Simulation summary

formula  symmetry  system  method  remark  result
α-Al2O3  -  S replacing O, M_tot = 1 μ_B at q = +1, M_tot = 0 μ_B at q = 0  DFT-HSE06  one charge is never the lowest (negative U); such barriers missed their lab check, and real ones can be far lower  classical capture barrier from the configuration-coordinate curves (hole capture at charge 0) 0.10 eV; Marcus capture barrier (hole capture at charge 0) 0.07 eV
m-HfO2  -  Mo at an interstitial site, M_tot = 1 μ_B at q = -3, M_tot = 0 μ_B at q = -4  DFT-r2SCAN  one charge is never the lowest (negative U); one charge would lose its carrier to a band; such barriers missed their lab check, and real ones can be far lower  classical capture barrier from the configuration-coordinate curves (electron capture at charge -3) 0.40 eV
4H-SiC  -  Pt replacing Si, at a hexagonal (h) Si lattice site, total spin moment 3 μB in the -1 charge state and 2 μB in the -2 charge state  DD-r2SCAN  such barriers missed their lab check, and real ones can be far lower  classical capture barrier from the configuration-coordinate curves (electron capture at charge -1) 0.16 eV; Marcus capture barrier (electron capture at charge -1) 0.15 eV
β-Si3N4  -  Ag replacing Si, M_tot = 4 μ_B at q = +1, M_tot = 3 μ_B at q = 0  DFT-HSE06  the spin is unsure; such barriers missed their lab check, and real ones can be far lower  classical capture barrier from the configuration-coordinate curves (hole capture at charge 0) 0.05 eV; Marcus capture barrier (hole capture at charge 0) 0.05 eV
alpha-quartz SiO2  -  N at an interstitial site, M_tot = 0 μ_B at q = +1, M_tot = 1 μ_B at q = 0  HISS  such barriers missed their lab check, and real ones can be far lower  classical capture barrier from the configuration-coordinate curves (hole capture at charge 0) 0.23 eV; Marcus capture barrier (hole capture at charge 0) 0.20 eV
beta-Ga2O3  -  Fe replacing Ga, gallium site having 6 oxygen neighbours, mean distance 2.00 Å, excess of spin-up over spin-down worth 5 μB at charge 0 and 4 μB at charge -1  DFT-r2SCAN  one charge would lose its carrier to a band; the host also self-traps holes; this level is far from its measurements; such barriers missed their lab check, and real ones can be far lower  classical capture barrier from the configuration-coordinate curves (hole capture at charge -1) 1.60 eV
Si  -  Tc at an interstitial site, M_tot = 1 μ_B at q = 0, M_tot = 2 μ_B at q = -1  HISS  such barriers missed their lab check, and real ones can be far lower  classical capture barrier from the configuration-coordinate curves (electron capture at charge 0) 0.48 eV; Marcus capture barrier (electron capture at charge 0) 0.38 eV
GaN  -  In replacing Ga neighboring a vacancy on the N sublattice, M_tot = 0 μ_B at q = +1, M_tot = 1 μ_B at q = 0  DFT-HSE06  such barriers missed their lab check, and real ones can be far lower  classical capture barrier from the configuration-coordinate curves (electron capture at charge +1) 0.10 eV; classical capture barrier from the configuration-coordinate curves (hole capture at charge 0) 2.47 eV
InGaZnO4  P2/m  vacancy on the Ga sublattice, ordered cation arrangement, net magnetization 1 μB (q = -2), 0 μB (q = -3)  HISS  one charge is never the lowest (negative U); the same atoms are lower as another defect; such barriers missed their lab check, and real ones can be far lower  classical capture barrier from the configuration-coordinate curves (electron capture at charge -2) 0.02 eV; Marcus capture barrier (electron capture at charge -2) 0.04 eV; Marcus capture barrier (hole capture at charge -3) 0.12 eV
zinc blende Si0.5Ge0.5  -  Re replacing Si, ordered alloy, total magnetic moment 2 μB for q = +1 and 1 μB for q = 0  DFT-HSE06  such barriers missed their lab check, and real ones can be far lower  classical capture barrier from the configuration-coordinate curves (hole capture at charge 0) 0.00 eV; Marcus capture barrier (hole capture at charge 0) 0.00 eV